Task: estimate the PET-MAD-S 1.6 (machine-learned potential) result for Ba2SrSc in P4mm.
Answer: K_0 12 GPa

Q: What does PET-OMAD-S (machine-learned potential) give for WTiSiGe3 in Amm2?
A: The K_0 is 153 GPa.

Task: estimate the PET-MAD-S 1.6 (machine-learned potential) result for Na3WO3F3 in R3.
Answer: K_0 52 GPa

Q: What does PET-OMat-S+D3(BJ) (machine-learned potential) give for Al3PAs2 in I-4m2?
A: The K_0 is 78 GPa.

Task: estimate the r²SCAN+D3(BJ) result for Al2Sn2Si2O11 in P-1.
Answer: K_0 40 GPa

Task: estimate the HISS result for CsRb2TcO4 in I-4.
Answer: K_0 28 GPa

Q: What does HSE give for Mo2Ti3Mn in R-3m?
A: The K_0 is 176 GPa.

Task: estimate the PET-OMAD-S (machine-learned potential) result for NbMo in Cmm2.
Answer: K_0 199 GPa

Q: What does GGA-PBEsol give for Cu2Ag5 in C2/m?
A: The K_0 is 129 GPa.

Q: What does SevenNet-l3i5 (machine-learned potential) give for AuSbF6 in R-3?
A: The K_0 is 9 GPa.

Q: What does MACE-MPA-0 (machine-learned potential) give for TiTaMnIr in F-43m?
A: The K_0 is 212 GPa.

Task: estimate the MACE-MPA-0 (machine-learned potential) result for RhNiMg2 in P4/mmm.
Answer: K_0 97 GPa

Task: estimate the PET-OMat-S (machine-learned potential) result for ZnHg2SSe2 in Cmc21.
Answer: K_0 49 GPa

Q: What does PET-OMat-S (machine-learned potential) give for BaCa3Al8 in P3m1?
A: The K_0 is 49 GPa.

Task: estimate the PET-OMAD-S (machine-learned potential) result for LaMg4Ge3 in P4/mmm.
Answer: K_0 54 GPa

Q: What does HSE give for ScTiRh in P-62m?
A: The K_0 is 129 GPa.

Q: What does GGA-PBEsol give for LaRh2Zn3 in P6/mmm?
A: The K_0 is 123 GPa.

Task: estimate the GGA-PBEsol result for K2AuP in Cmcm.
Answer: K_0 25 GPa

Q: What does GFN1-xTB (tight binding) give for In2PAs in R-3m?
A: The K_0 is 50 GPa.

Task: estimate the PET-OMAD-S (machine-learned potential) result for AgBiSnS4 in Imma.
Answer: K_0 61 GPa

Task: estimate the GGA-PBEsol result for Sr3AsClBr2 in P4/mmm.
Answer: K_0 33 GPa

Q: What does MACE-MPA-0 (machine-learned potential) give for La2H2Te2SeS in Pm?
A: The K_0 is 23 GPa.

Task: estimate the PET-MAD-S 1.6 (machine-learned potential) result for InAlBAs3 in Cm.
Answer: K_0 76 GPa

Q: What does GGA-PBEsol give for RhGaS in Pmn21?
A: The K_0 is 134 GPa.

Task: estimate the GGA-PBEsol result for K3Lu3SeS5 in P31m.
Answer: K_0 46 GPa

Q: What does GGA-PBEsol give for Co2GaAl in P4/mmm?
A: The K_0 is 198 GPa.

Q: What does r²SCAN give for ZnHgSeTe in Cm?
A: The K_0 is 48 GPa.

Task: estimate the PET-MAD-S 1.6 (machine-learned potential) result for CsLiAgCl2I in P21.
Answer: K_0 10 GPa

Q: What does PET-OMat-S (machine-learned potential) give for TaNb2 in Cmmm?
A: The K_0 is 174 GPa.

Task: estimate the GGA-PBEsol result for Zr8Co3Ni in P422.
Answer: K_0 128 GPa

Q: What does HSE give for Cu8SnSi in P4/m?
A: The K_0 is 124 GPa.

Q: What does PET-OMAD-S (machine-learned potential) give for InGa3N3As in P3m1?
A: The K_0 is 118 GPa.